Computed values

Q: What does rSCAN give for Au2 Cu2 Li1 Zr1 (space group Imm2) (remark: doubtful: it includes the strain energy of another functional's geometry)?
A: The mixing energy relative to LiZrCu₄ and LiZrAu₄ in the F4̄3m structure is -79.51 meV/atom.